Dissolved La in Al (Fm-3m) was studied in RPBE on r2SCAN geometries (remark: the same calculation in r2SCAN missed its lab check on differences between solutes), where its equilibrium vacancy-mechanism diffusion activation energy Q, measured from its lowest-energy site equals 0.57 eV. An O atom (bonded to 2 Ga and 1 Zn at 1.80 to 1.92 Å) in amorphous Ga-Zn oxide (Ga:Zn = 2:1) (defect-free, quenched sample 5) was studied in LAK on r2SCAN geometries (remark: such values missed their lab check; a learned potential made the glass), where its ¹⁷O quadrupolar coupling constant C_Q equals 4.12 MHz. An F atom (in C2HF3O2; bonded to C; one of 3 alike) of reacted CF3COOH (turned into C3H4F3O2 (with CH3 from the slab, on Si)) on amorphous SiO2 with surface densities of 2.1 OSi(CH3)3 and 2.1 OH per nm² (coverage 0.69 × 10¹⁴ cm⁻²) was studied in r2SCAN+rVV10 (remark: one small patch, and a learned potential made the glass; the surface is metastable, as it has a lower form; other products may be lower), where its bond length d(F-C) equals 1.34 Å and its height above the topmost non-hydrogen atom of the adsorbate-free surface equals 2.1 Å. Within r2SCAN+rVV10, a free-standing (10-10) film of 3 cation layers cut from α (corundum, R-3c) Ga2O3 (indexed on a 5.0 × 5.0 × 13.4 Å cell, bare) (remark: not checked against measurements; the film left that phase as it relaxed, and what it became depends on the search; the k-mesh can miss a band edge) is found to have an IP (surface with the higher vacuum level) of 7.92 eV, an ionization energy of the surface with the lower vacuum level of 7.26 eV, an electron affinity referenced to the higher of the slab's two vacuum levels of 5.41 eV, an EA (lower-vacuum-level face) of 4.74 eV and a calculated Eg (counting any surface states) of 2.5 eV. an O vacancy in amorphous In-Ga-Zn oxide (In:Ga:Zn = 2:1:3) (Fermi level at the conduction band minimum, against ½O2) was studied in r²SCAN (remark: a learned potential made the glass; not checked against measurements), where its std. dev. of formation energy over sites, q = +2 equals 0.73 eV. the aqueous conversion of [Zn(C5H7O2)2(H2O)2] (octahedral, singlet, ligand bound by 4 carbonyl O) to [Zn(C5H7O2)2(H2O)] (trigonal bipyramidal, singlet, ligand bound by 4 carbonyl O) (balanced by liquid water; ligand, in any protonation state: acetylacetonate) was studied in ωB97M-V/SMD//B3LYP-D4 with no outer waters (remark: not checked against measurements), where its standard free energy change ΔG° at 25 °C equals -2.1 kJ mol⁻¹. Within r²SCAN, an H atom (of a hydroxyl; nearest O at 0.979 and 2.01 Å; its O has Ga at 2.04 Å (which has 5 O), Zn at 2.08 Å (4 O)) at interstitial H (charge +1; as a hydroxyl; nearest metals Ga at 2.4 Å, Zn at 2.5 Å, Zn at 2.6 Å, Zn at 2.8 Å and Ga at 2.9 Å) in amorphous Ga-Zn oxide (Ga:Zn = 1:2) (remark: such values missed their lab check, which had only other elements; a learned potential made the glass; includes a lasting rearrangement of the glass) is found to have a ²H quadrupole coupling constant C_Q of 0.255 MHz and a η (EFG) of 0.07. Within r2SCAN+rVV10, AlEt3 adsorbed on GaN(0001), with OH on three in four of the top Ga atoms and H2O on the rest (coverage 0.95 per nm², reacted: split into AlC4H11O (with OH from the surface, on O) and C2H5 (on Ga), 1 Al-C bond opened) (remark: not checked against measurements; the slab has an unscreened polarization field; counts from the monomer, though the vapour can be largely dimers; the surface is metastable, as it has a lower form; other products may be lower) is found to have a reaction energy for chemisorption from the gas, with reaction at the surface (negative = exothermic) of -1.92 eV. the aqueous [Ce(C2H3O2)(OH)(H2O)5]²⁺ ion (dodecahedral, singlet, ligand bound by 2 carboxyl O; ligand, in any protonation state: acetate) was studied in ωB97M-V/SMD//B3LYP-D4 with 12 explicit outer waters, where its total intrinsic atomic orbital (IAO) charge on the outer waters equals 0.63 e. Sb on Si's site with added H near the interface of nitrided SiO2 on the polar faces of 4H-SiC (3.1 Å into 4H-SiC from interface 1, Si face (0001) of 4H-SiC against nitrided SiO2) was studied in r²SCAN (remark: one site in one model; its depth differs with its charge; this method missed its lab check), where its d(Si-H), q = 0 equals 1.473 Å, its ωe of the Si-H stretch, charge state 0 equals 2267 cm-1, its anharmonic silicon-hydrogen stretching wavenumber, charge 0 equals 2199 cm-1, its harmonic ν̃(Si–D) for defect charge 0 equals 1631 cm-1 and its anharmonic Si-D stretch wavenumber at charge state 0 equals 1596 cm-1. the aqueous conversion of [Co(SO4)2(H2O)4]⁻ (octahedral, singlet, ligand bound by 2 sulfuryl O) to [Co(SO4)2(H2O)3]⁻ (octahedral, singlet, ligand bound by 3 sulfuryl O) (balanced by liquid water; ligand, in any protonation state: sulfate) was studied in LC-ωPBE-D3(BJ)/SMD//B3LYP-D4 with no outer waters (remark: not checked against measurements), where its standard free energy change ΔG° at 25 °C equals 0.4 kJ mol⁻¹. Within HSE06+D3(BJ), S substituting for O near the interface of amorphous HfO2 on single-layer MoS2 (within a-HfO2, 1.4 Å beyond interface 2, first shell of 4 Hf) (remark: one site in one model) is found to have a net spin magnetic moment in charge state +2 of 0.00 μ_B, a nearest-neighbour distance of the S atom (S–O), q = +2 of 1.672 Å and an IAO partial charge on S (charge state +2) of 0.11 e. Within TASK, a Si vacancy near the interface of coherently strained Ge on Si(001) (site with 4 bonded Si neighbours, 2.1 Å into Si from interface 1) (remark: one site in one model; shallow levels aren't counted; the defect moves or rebonds away from this site; a nearby site is lower) is found to have a thermodynamically stable charge state with the Fermi level at the Ge valence band maximum of -1 e and an equilibrium charge state at EF = EC in Ge of -2 e. Within optB86b-vdW on r2SCAN geometries, Sn dissolved in WC (P-6m2) (element-rich limits at μi = μi(pure element) or where a vacancy formation energy reaches zero, other compounds neglected) (remark: the same calculation in r2SCAN missed its lab check; this route is in doubt) is found to have an equilibrium activation energy for diffusion by the C vacancy mechanism, relative to its most stable site (W-rich limit) of 8.69 eV and an equilibrium activation energy for diffusion by the C vacancy mechanism, relative to its most stable site (C-rich limit) of 10.17 eV. Within r²SCAN, GaSb (F-43m) (pure shear stress on the (111) plane in the [-1-12] direction) is found to have a true shear stress at a shear strain of 1.4% of 0.41 GPa, a true shear stress at a shear strain of 3.5% of 1.06 GPa, a true shear stress at a shear strain of 7% of 2.19 GPa, a true shear stress at a shear strain of 10.5% of 3.33 GPa, a true shear stress at a shear strain of 14% of 4.45 GPa and a true shear stress at a shear strain of 17.5% of 5.38 GPa. Within optB88-vdW//rev-vdW-DF2, the reaction Ni(tmeda)Cl2* → Ni(tmeda)Cl* + Cl* on Al/Ni-terminated NiAl(110) precovered with 7.3 CH3 per nm² (1.64 nm² cell, tmeda: tetramethylethylenediamine) (remark: the same calculation in rev-vdW-DF2 missed its lab check on clean surfaces' barriers; any barrier to entering the layer is left out; only an estimate, as no saddle converged) is found to have an ETS − E(gas-phase reactant) of -0.62 eV. Within r2SCAN+rVV10, ZrCl4 adsorbate on a fluorinated wz-ZnO(0001) slab with 5.6 bridging F per nm² (associative (non-dissociative) adsorption at 0.92 nm⁻²) (remark: the slab has an unscreened polarization field; at best metastable, as a reacted form is lower in r2SCAN+rVV10; a bond of the surface opens) is found to have a d_min(Cl_ads-Zn_surf) of 2.33 Å, a d_min(Zr_ads-F_surf) of 2.07 Å and a largest Zr-Cl bond length change, adsorbed minus free molecule of 0.320 Å. Within r2SCAN with semicore states, an In atom (bonded to 6 O at 2.10 to 2.28 Å) in non-crystalline In-Zn oxide of metal composition In:Zn = 1:1 (undefected host, quenched structure no. 6) (remark: such values missed their lab check, which had only other elements; a learned potential made the glass) is found to have a QCC C_Q for In-115 of 149 MHz. the H-transfer step from adsorbed CHCHCCH to the Rh(100) surface, CHCHCCH* → CHCCHC* + H* was studied in RPBE//rev-vdW-DF2, where its Ea from the adsorbed reactant equals 0.74 eV. polar orthorhombic (Pca21) Hf0.25Zr0.75O2 with Ti on 3.12% of the cation sites (stress-free, one quasi-random Zr24Hf7TiO64 cell, single domain, axis 1 the long one and 3 along the polarization as counted from fluorite) was studied in r2SCAN+rVV10 (remark: not checked against measurements), where its piezoelectric strain coefficient d33 equals -2.7 pm/V, its piezoelectric strain coefficient d31 equals -4.0 pm/V, its piezoelectric strain coefficient d32 equals -3.0 pm/V, its piezoelectric strain coefficient d15 equals -4.1 pm/V, its piezoelectric strain coefficient d24 equals 7.9 pm/V and its piezoelectric strain coefficient d33,f of a laterally clamped film, along c equals -4.70 pm/V. An O atom (bonded to 3 In; to 4 In without the defect; 2.35 Å from the defect) at an O vacancy (charge +2; the missing O was bonded to 3 In and 1 Zn; nearest metals In at 2.3 Å, In at 2.5 Å, In at 2.6 Å, In at 2.8 Å and Zn at 2.9 Å) in non-crystalline In-Zn oxide of metal composition In:Zn = 2:1 was studied in LAK on r2SCAN geometries (remark: such values missed their lab check; a learned potential made the glass; includes a lasting rearrangement of the glass), where its ¹⁷O quadrupolar coupling constant C_Q equals 6.21 MHz. Within r2SCAN ΔSCF on r2SCAN+rVV10 geometries, a C atom (in CH3; bonded to 3 H, and to Al of the surface) of reacted GaMe3 (split into C2H6Ga (on Al and F) and CH3 (on Al)) on F/AlN(0001) at θ = 0.75 F per surface Al (coverage 1.00 × 10¹⁴ cm⁻²) (remark: its lab check passed, but had no case like this; the slab has an unscreened polarization field; the slab's own field lowers the top's lines by roughly 0.55 eV against the substrate's; other products may be lower) is found to have a C 1s binding energy (referenced to the vacuum level of the adsorbate-free surface, calibrated to one measured line) of 288.50 eV. the NbN/Al0.86Sc0.14N/NbN stack in short circuit ((0001)-oriented wurtzite film, Nb-terminated (111) electrodes) (abrupt single-domain model, film of 8 cation layers, zigzag-chain ordering of the minority cation, NaCl-type NbN coherently strained to the film, at the interface where P points from the film into the electrode) was studied in r2SCAN+rVV10 (remark: not checked against measurements), where its interfacial separation (outermost film cations to first electrode plane) equals 2.61 Å, its buckling of the interfacial electrode plane equals 0.62 Å, its QTAIM charge per unit area on the closer half of the electrode equals -0.70 e/nm², its average net charge on the film's outermost nitrogen atoms from Bader analysis equals -2.34 e and its furthest extent of the film's nitrogen beyond its last cation layer towards the electrode equals -0.15 Å. Ag_i in alpha-Al2O3 (R-3c) (charge +2, spin 1/2, about Ci symmetry, nucleus: Al with 6 O at 1.80 to 2.10 Å, 2.87 Å from the atom with the most spin, mean of 2 alike) was studied in PBEsol on HSE06 geometries (remark: the isotropic part lacks core polarization), where its isotropic ²⁷Al HFCC equals -3.37 MHz and its ²⁷Al anisotropic hyperfine constant b (A∥ = a + 2b) equals 0.43 MHz. The C_Ge–Va_Ge complex in Ge (at the measured lattice, charge -3, spin 1/2, about Cs symmetry, nucleus: C with 3 Ge at 1.99 to 2.00 Å, part of the defect and with the most spin) was studied in PBEsol on HSE06 geometries, where its isotropic ¹³C hyperfine coupling constant equals 42.6 MHz, its b(¹³C) (where A∥ = a + 2b) equals 28.9 MHz and its Voronoi spin population of the atom equals 0.337 electrons. Within transition-state theory on RPBE with r2SCAN+rVV10's prefactor, a lone Cu ad-atom on Ag(100) (remark: the same calculation in r2SCAN+rVV10 missed its lab check on barriers) is found to have a surface-diffusion hop rate per path, lowest-barrier direction, 25 °C of 860 s⁻¹, a surface-diffusion hop rate per path, lowest-barrier direction, 100 °C of 75000 s⁻¹, a surface-diffusion hop rate per path, lowest-barrier direction, 250 °C of 1.2e+07 s⁻¹ and a surface-diffusion hop rate per path, lowest-barrier direction, 400 °C of 2e+08 s⁻¹. Within G0W0@ωB97X-D3(BJ)//ωB97X-D3(BJ), gaseous InEt (name: ethylindium) (remark: not checked against measurements) is found to have a binding energy of occupied level 2 counted down from the HOMO, degenerate levels counted once of 11.4 eV, a binding energy of occupied level 3 counted down from the HOMO, degenerate levels counted once of 12.2 eV, a binding energy of occupied level 4 counted down from the HOMO, degenerate levels counted once of 12.5 eV, a binding energy of occupied level 5 counted down from the HOMO, degenerate levels counted once of 14.4 eV, a binding energy of occupied level 6 counted down from the HOMO, degenerate levels counted once of 14.8 eV and a binding energy of occupied level 7 counted down from the HOMO, degenerate levels counted once of 19.5 eV. Within r²SCAN, the Ca_Hf–Ti_Hf complex in monoclinic HfO2 (charge-state-specific ground-state geometry) (remark: the pair may not be bound; the supercell may bias an open shell's anisotropy; not checked against measurements) is found to have a sensitivity of the defect formation energy to biaxial tensile strain in the (001) plane, charge state -3, electron chemical potential at the VBM of -209 meV/% and a dE^f/dε under [100] uniaxial tension, charge state -3, EF = EV of -166 meV/%. Within DD-PBE0 on HSE06 geometries, Ru_In in c-In2O3 (charge +1, spin 1, on the In site with 6 O at a mean 2.18 Å, about Ci symmetry, nucleus: In with 6 O at 2.13 to 2.25 Å, 3.35 Å from the atom with the most spin, mean of 2 alike) (remark: the isotropic part lacks core polarization) is found to have an isotropic part of the ¹¹⁵In hyperfine interaction of -4.90 MHz and a b(¹¹⁵In) (A∥ = a + 2b) of 0.53 MHz. an intermediate of the gas-phase reaction Mo(N(CH3)2)4 + cyclo[NHSiH2NHSiH2] → Mo(NHSiH2NHSiH2N(CH3)2)(N(CH3)2)3 (singlet, with both the old and the new bonds; second reactant: a molecular model of a silazane ring of two Si; surface modeled: silicon nitride) was studied in ωB97M-V//ωB97X-D3(BJ) (remark: not checked against measurements; a structure keeps a stray imaginary mode), where its H − H(separated reactants) at 298 K equals -45.4 kJ mol⁻¹. SiH2I adsorbed on Si-terminated NiSi2(111) precovered with 8.7 Cl per nm² (1.15 nm² cell) was studied in rev-vdW-DF2 (remark: this method missed its lab check on clean surfaces; the surface itself rearranges; an adsorbed state may be short-lived), where its energy of formation from SiH4(g), HI(g) and H2(g) equals -0.16 eV and its coverage-induced change in adsorption energy from the clean surface (positive if weaker) equals 1.41 eV. SiC (F-43m) (under equibiaxial tensile strain in the (111) plane, relaxed along the normal) was studied in r²SCAN, where its ε⊥ at biaxial strain ε∥ = 0.8% equals -0.1 %, its ε⊥ at biaxial strain ε∥ = 2% equals -0.4 %, its ε⊥ at biaxial strain ε∥ = 4% equals -0.7 %, its ε⊥ at biaxial strain ε∥ = 6% equals -0.9 %, its ε⊥ at biaxial strain ε∥ = 8% equals -1.2 % and its ε⊥ at biaxial strain ε∥ = 10% equals -1.4 %.